{"formula": "sodium-doped SnSe with a dopant concentration of 10^19.5 cm⁻³, grown at 700 °C and anion share 1", "xc": "VASP (PBEsol with hybrid band edges)", "log₁₀ of the valence-band hole concentration in cm⁻³": 19.84, "acceptor binding energy [eV]": 0.00163, "solute supersaturation Δμ [eV]": -0.347}
{"formula": "Ga-doped SiGe (20% Ge, [Ga] = 10^20 cm⁻³) grown at 900 °C", "xc": "HSE (25% exact exchange in Si, 33% in Ge) defect energies with mass action", "log₁₀ of the valence-band hole concentration in cm⁻³": 20.00, "log10 dopant solubility [cm^-3]": 19.83, "solute supersaturation Δμ [eV]": 0.0824}
{"formula": "GaSb with dopant densities of 10^19.6 cm⁻³ for Zn and 10^18.3 cm⁻³ for Se after growth at 400 °C with anion share 0", "xc": "VASP (PBEsol with hybrid band edges)", "log₁₀ of the valence-band hole concentration in cm⁻³": 19.58, "log10 of the compensating charge concentration in cm⁻³": 17.59, "log10 dopant solubility [cm^-3]": 19.09, "solute supersaturation Δμ [eV]": 0.0110}
{"formula": "Si:B (N_B = 10^18.9 cm⁻³, T_growth = 1050 °C)", "xc": "VASP (PBEsol)", "log₁₀ of the valence-band hole concentration in cm⁻³": 18.90, "acceptor binding energy [eV]": 0.0263, "solute supersaturation Δμ [eV]": -0.322}
{"formula": "silicon-doped GaAs with a dopant concentration of 10^19 cm⁻³, grown at 875 °C and anion share 0.5", "xc": "VASP (PBEsol)", "log₁₀ of the valence-band hole concentration in cm⁻³": 18.23, "log10 of the compensating charge concentration in cm⁻³": 18.62, "log10 dopant solubility [cm^-3]": 20.03, "solute supersaturation Δμ [eV]": -0.235}
{"formula": "InSe, doped with 10^15.2 cm⁻³ Cd, grown at 300 °C with anion share 1", "xc": "Our DFT code (r2SCAN)", "log₁₀ of the valence-band hole concentration in cm⁻³": 15.20, "acceptor binding energy [eV]": 0.0587, "solute supersaturation Δμ [eV]": 0.0366}
{"formula": "niobium-doped WS2 with a dopant concentration of 10^20.3 cm⁻³, grown at 1100 °C and anion share 0.85", "xc": "HSE06 defect energies with mass action", "log₁₀ of the valence-band hole concentration in cm⁻³": 19.64, "solute supersaturation Δμ [eV]": -0.356}
{"formula": "GaAs, doped with 10^20.4 cm⁻³ Zn, grown at 1000 °C with anion share 0.5", "xc": "VASP (PBEsol with hybrid band edges)", "log₁₀ of the valence-band hole concentration in cm⁻³": 20.21, "acceptor binding energy [eV]": 0.0223, "solute supersaturation Δμ [eV]": 0.0367}